Mg4Ag3In (space group P4/mmm, no. 123), cadmium substituting for indium (Cd_In), substitution level 1/4; OFR2 (remark: doubtful: it includes the strain energy of another functional's geometry); substitution energy: -0.1 eV
HfZr3S7Se (space group P3m1), Sc substituting for Zr (site 1 of 3), 1 in 9; PET-OMat-S+D3(BJ) (machine-learned potential); substitution energy: 0.5 eV
TaC (space group P63/mmc, no. 194), zirconium substituting for tantalum (Zr_Ta), substitution level 1/18; r2SCAN; substitution energy: -0.3 eV
tau-Co23B6, germanium substituting for cobalt (Ge_Co) (next to 3 B), substitution level 1/23; r2SCAN; substitution energy: 1.1 eV
CdHg5SeTe5 (space group P1, no. 1), iodine substituting for tellurium (I_Te) (site 1 of 5), substitution level 1/10; LDA (remark: doubtful: it includes the strain energy of another functional's geometry); substitution energy: -0.2 eV
Ni6In2SnSb (space group P2, no. 3), aluminum substituting for indium (Al_In) (site 2 of 2), substitution level 1/6; PBEsol; substitution energy: -0.4 eV
ordered AgInSe1.5Te0.5 (space group C2, no. 5), gallium substituting for indium (Ga_In), substitution level 1/8; LDA (remark: doubtful: it includes the strain energy of another functional's geometry); substitution energy: -0.1 eV
2H-WTe2 (space group P63/mmc), Ca substituting for W, 1 in 8; r2SCAN-L (remark: doubtful: it includes the strain energy of another functional's geometry); substitution energy: -0.1 eV
SrLaAs2O8 (space group I-4, no. 82), lead substituting for arsenic (Pb_As) (site 1 of 2), substitution level 1/4; r2SCAN; substitution energy: 5.1 eV
B11 TiAu (space group P4/nmm), Re substituting for Au, 1 in 16; r2SCAN+SOC (remark: doubtful: it includes the strain energy of another functional's geometry); substitution energy: 1.8 eV
Na2Ti6O13 (space group C2/m, no. 12), lead substituting for sodium (Pb_Na), substitution level 1/4; PBEsol (remark: doubtful); substitution energy: 2.3 eV
CaMg3 (space group P63/mmc, no. 194), hafnium substituting for calcium (Hf_Ca), substitution level 1/12; PET-OMAD-S (machine-learned potential); substitution energy: 1.0 eV
Ti2S3 (space group R-3, no. 148), phosphorus substituting for sulfur (P_S), substitution level 1/18; PET-MAD-S 1.6 (machine-learned potential); substitution energy: 1.4 eV
MgScTiS4 (space group Imma, no. 74), tin substituting for titanium (Sn_Ti), substitution level 1/4; PET-OMat-S (machine-learned potential); substitution energy: 2.3 eV
DyTl3 (space group Pm-3m, no. 221), zinc substituting for thallium (Zn_Tl), substitution level 1/24; PBEsol (remark: doubtful); substitution energy: 0.4 eV
Au2CuIn2Sn (space group P-4m2, no. 115), lead substituting for indium (Pb_In) (4-fold site), substitution level 1/8; r2SCAN+SOC (remark: doubtful: it includes the strain energy of another functional's geometry); substitution energy: 0.7 eV
Y8Sb3PTe4 (space group R-3m), Pb substituting for Sb, 1 in 6; PBEsol; substitution energy: 1.3 eV
A15 Cr3Ir, tin substituting for iridium (Sn_Ir), substitution level 1/8; OFR2 (remark: doubtful: it includes the strain energy of another functional's geometry); substitution energy: 1.3 eV
Hf2Zr2NbN5 (space group I4mm), P substituting for N (next to 4 Hf and 2 Zr), 1 in 25; HSE06; substitution energy: 3.4 eV
LiRuPb2O6 (space group P21/c, no. 14), nitrogen substituting for oxygen (N_O) (site 3 of 3), substitution level 1/24; HSE06 (remark: doubtful: it includes the strain energy of another functional's geometry); substitution energy: 3.2 eV
Ti3Rh2Pt2 (space group C2/m, no. 12), iron substituting for platinum (Fe_Pt), substitution level 1/8; r2SCAN; substitution energy: 2.3 eV
ZnIn2SSe3 (space group P1, no. 1), bromine substituting for selenium (Br_Se) (site 2 of 3), substitution level 1/15; r2SCAN+rVV10 (remark: doubtful: it includes the strain energy of another functional's geometry); substitution energy: 0.9 eV
Sc2GaAl3N6 (space group P4mm, no. 99), titanium substituting for scandium (Ti_Sc) (site 1 of 2), substitution level 1/8; r2SCAN; substitution energy: 0.6 eV
β-GaS, iodine substituting for sulfur (I_S), substitution level 1/16; HSE06+D3(BJ) (remark: doubtful: it includes the strain energy of another functional's geometry); substitution energy: 2.1 eV
Sr3MgO (space group Pm-3m), B substituting for O, 1 in 8; LDA (remark: doubtful: it includes the strain energy of another functional's geometry); substitution energy: 8.8 eV
rock-salt GaTe, cadmium substituting for gallium (Cd_Ga), substitution level 1/16; LDA (remark: doubtful: it includes the strain energy of another functional's geometry); substitution energy: -0.1 eV
CuGa3As2Se2 (space group P-4m2, no. 115), germanium substituting for arsenic (Ge_As), substitution level 1/8; HSE06; substitution energy: 1.5 eV
K₃ReH₆ (space group Fm3̄m), Rb-for-K substitution (6-fold site), 1 of 12 replaced; MACE-MPA-0 (machine-learned potential); substitution energy: 0.3 eV
VCoNi3Si7 (space group Amm2), Sb substituting for Si (site 3 of 5), 1 in 14; BLYP (remark: doubtful: it includes the strain energy of another functional's geometry); substitution energy: 1.6 eV
NaMgSb (space group P4/nmm), Te substituting for Sb, 1 in 16; r2SCAN+SOC (remark: doubtful: it includes the strain energy of another functional's geometry); substitution energy: 0.2 eV
In2GaP3 (space group Pmn21, no. 31), germanium substituting for gallium (Ge_Ga), substitution level 1/4; HSE06 (remark: doubtful: it includes the strain energy of another functional's geometry); substitution energy: 1.8 eV
Ba2BiSbO6 (space group C2/m), Ge substituting for Bi, 1 in 4; r2SCAN; substitution energy: 0.7 eV